{"formula": "MoW2V2O14", "sg": "No. 1", "xc": "G₀W₀@r2SCAN", "theoretical G₀W₀ quasiparticle band gap [eV]": 3.08}
{"formula": "LiRbO", "sg": "No. 129", "xc": "G₀W₀@r2SCAN", "theoretical G₀W₀ quasiparticle band gap [eV]": 4.47}
{"formula": "CaSi2O5", "sg": "No. 62", "xc": "G₀W₀@r2SCAN", "theoretical G₀W₀ quasiparticle band gap [eV]": 7.96}
{"formula": "K4Na4Tl3InAl4F24", "sg": "P-42m", "xc": "G₀W₀@r2SCAN", "theoretical G₀W₀ quasiparticle band gap [eV]": 7.83}
{"formula": "Ga3Al2O10As", "sg": "No. 148", "xc": "G₀W₀@r2SCAN", "theoretical G₀W₀ quasiparticle band gap [eV]": 5.18}
{"formula": "Ga4O5F2", "sg": "C2/m", "xc": "G₀W₀@r2SCAN", "theoretical G₀W₀ quasiparticle band gap [eV]": 5.23}
{"formula": "Cd7S6Cl2", "sg": "No. 115", "xc": "G₀W₀@r2SCAN", "theoretical G₀W₀ quasiparticle band gap [eV]": 2.66}
{"formula": "LiGeSeS", "sg": "No. 2", "case": "against: water", "xc": "G₀W₀@r2SCAN", "theoretical G₀W₀ quasiparticle band gap [eV]": 2.91}
{"formula": "NaSiBO4", "sg": "No. 82", "xc": "G₀W₀@r2SCAN", "theoretical G₀W₀ quasiparticle band gap [eV]": 9.67}
{"formula": "Rb2CaSnO4", "sg": "I-4", "xc": "G₀W₀@r2SCAN", "theoretical G₀W₀ quasiparticle band gap [eV]": 5.36}
{"formula": "CsBH4", "sg": "No. 216", "xc": "G₀W₀@r2SCAN", "theoretical G₀W₀ quasiparticle band gap [eV]": 8.97}
{"formula": "TiK2SeS2", "sg": "No. 15", "xc": "G₀W₀@r2SCAN", "theoretical G₀W₀ quasiparticle band gap [eV]": 2.51}
{"formula": "AlLiTe2", "sg": "No. 122", "case": "atoms: as cut, against: water", "xc": "G₀W₀@r2SCAN", "theoretical G₀W₀ quasiparticle band gap [eV]": 3.74}
{"formula": "NdCsTe2", "sg": "No. 194", "xc": "G₀W₀@r2SCAN", "remark": "4f levels left out", "theoretical G₀W₀ quasiparticle band gap [eV]": 2.63}
{"formula": "GaO", "sg": "No. 61", "xc": "G₀W₀@r2SCAN", "theoretical G₀W₀ quasiparticle band gap [eV]": 3.61}
{"formula": "AlCaGeN3", "sg": "No. 4", "xc": "G₀W₀@r2SCAN", "theoretical G₀W₀ quasiparticle band gap [eV]": 5.07}